Computed values

Calculations on Pb_{Ga} in hexagonal BaIrGa2 (P63/mmc) (1/16 substitution) with optB86b-vdW yield an electronic density of states near the Fermi level (within about 0.4 eV) of 0.667 states/eV per atom.